| Formula | System | Theory | Remark | Core-level N 1s binding-energy shift (relative to N bonded to 2 C and Mo in gaseous Mo(NtBu)2(NMe2)2) [eV] |
|---|---|---|---|---|
| amorphous SiO2 with a surface OH density of 4.1 nm⁻² | N atom (in C12H31MoN4; bonded to H, 2 C and Mo) of reacted Mo(NtBu)2(NMe2)2 (turned into C12H31MoN4 (with H from the slab, on O)), adsorbate coverage of 0.34 per nm² | HSE06 ΔSCF on r2SCAN+rVV10 geometries | not checked against measurements; one small patch, and a learned potential made the glass; the surface is metastable, as it has a lower form; other products may be lower | 2.14 |